Computed values

## amorphous InGaZnO4 of low density (4.75 g/cm³), In atom (bonded to 5 O at 2.09 to 2.22 Å) (the lower in coupling of 2 such), defect-free, quenched sample 2
LAK on r2SCAN geometries results
remark: such values missed their lab check, which had only other elements; a learned potential made the glass
quadrupole coupling C_Q of ¹¹⁵In: -117 MHz